Calculated properties

PdNiCuSn (No. 47), sheared by +2.4% between the [001] and [010] axes by MACE-MPA-0 (machine-learned potential) -> lowest optical phonon at the zone centre (negative if imaginary) 99.52 cm⁻¹